Simulation summary

According to r2SCAN+D3(BJ), 2H-gallium monosulfide has a calculated band gap of 1.8 eV. Measurements on GaS (P63/mmc) find a band gap of 2.5 eV.

At the PBE level, ordered Ge₁.₅Sn₀.₅SiN₄ (space group R3̄m, No. 166) shows an atomic volume of 10 Å^3/atom.